Simulation summary

Crystal  Symmetry  System  Theory  Remark  Result
Ge1 N8 Si4 Sn1  I-4  -  B3LYP  -  calculated largest energy gap near the Fermi level 4.579 eV; calculated E_gap (HOMO-LUMO) 4.579 eV
Br6 Cr1 Li1 Rb2  P-3m1  (10-10) surface, 12.6 Å film  PBEsol  -  electron affinity χ 3.73 eV
S5 Se1 Zn6  C222  neutral Zn interstitial (Zn_i), 24-atom cell, from the pure elements  PBEsol+D3  doubtful: it includes the strain energy of another functional's geometry  E_f 3.03 eV
Mo2 Ta1 V1 W4  P-4m2  -  r2SCAN+rVV10  -  DOS near EF (about ±0.4 eV) 0.429 states/eV per atom
Ag1 Sr1 Te3 V1  P21/m  (100) surface, 7.6 Å film  r2SCAN+rVV10  -  WF 4.76 eV
ordered Hf0.5Zr1.5N  Amm2  (010) surface, 3.8 Å film  PBEsol  -  WF 3.60 eV
Cu2 H2 Na1 O10 Se2  C2/m  neutral O vacancy (VO) (site 1 of 4), 34-atom cell  r2SCAN  -  maximum atom-resolved spin moment 0.343 Bohr magnetons
MgHg2Zn2Te5  I-4m2  (100) surface, 8.9 Å film  PBEsol  -  ionization potential 5.05 eV
Se1 Si2  -  neutral Si vacancy (VSi) (next to 4 Si) in a sheet, 24-atom cell  LDA  doubtful  ionization potential 4.93 eV
C2 N1 Zr3  -  (10-10) film, about 8 Å thick ({211} on the underlying cubic axes)  TM  -  WF 4.06 eV
Bi2 In1 Pd6  P-62m  -  MACE-MPA-0 (machine-learned potential)  -  E_f -0.32 eV/atom
Ag10 Au1 Cu3  Pm  -  EAM (force field)  -  volume per atom 16.1 Å³ per atom